First-principles data

Pt3Si (Pm-3m) by SCAN => formation energy -0.40 eV atom⁻¹ [experiment: Pt3Si (phase not stated): formation enthalpy = -210.9 kJ/mol]